Q: What does PET-OMat-S (machine-learned potential) give for In3Al2GaN6 (Cm)?
A: The E_f is -0.50 eV/atom.

Q: What does DFT-PBE give for the (0001) face of low quartz (silicon dioxide) (9.2 Å thick)?
A: The nearest-neighbor distance averaged over all atoms is 1.599 Å, the film thickness (nucleus to nucleus) is 8.428 Å and the min. internuclear distance is 1.527 Å.

Task: estimate the PBE+D3(BJ) result for HfSnTe2S2 (P2/m).
Answer: E_f -0.76 eV/atom

Task: estimate the WC result for the (110) surface of NbNiSi (F-43m) (4.0 Å film).
Answer: electronic density of states near the Fermi level (within about 0.2 eV) 1.172 states/eV per atom

Q: What does HSE06@PBE give for a (11-20) film of RbSrCO3F (about 8 Å thick)?
A: The ionisation energy is 6.70 eV.

Task: estimate the DFT-PBEsol result for MnCo (P-6m2).
Answer: lattice parameter a 2.435 Å, lattice constant c 3.898 Å, mass density 9.450 g/cm^3, nearest-neighbor distance averaged over all atoms 2.403 Å and min. internuclear distance 2.403 Å

Q: What does DFT-PBE give for Ag substituting for Ru in RuAl2 (I4/mmm) (under -0.5% of biaxial strain in the (001) plane, 1 in 9) (remark: doubtful)?
A: The net magnetic moment of the simulation cell (spin only) is 0.000 μ_B and the largest local magnetic moment (spin contribution) is 0.000 μ_B.

Task: estimate the PBE+D3(BJ) result for a freestanding sheet of Ga3Se2S (Cm) (layer number N = 1).
Answer: ionisation energy 5.97 eV

Q: What does TPSS give for rock-salt InN (Fm-3m) (remark: doubtful)?
A: The electronic density of states near the Fermi level (within about 0.4 eV) is 0.024 states/eV per atom.

Task: estimate the PET-MAD-S 1.6 (machine-learned potential) result for a CaHfIrZn(110) slab (F-43m) (7.0 Å thick).
Answer: surface energy γ 1.00 J/m^2

Task: estimate the DFT-PBE result for a neutral As interstitial in SbAs4 (C2/m) (30-atom cell, Sb-rich).
Answer: ΔEf 2.09 eV

Q: What does HSE06@PBE give for a cubic potassium fluorosilicate(110) slab (Fm-3m) (5.8 Å thick)?
A: The conduction band minimum below the vacuum level is 1.27 eV.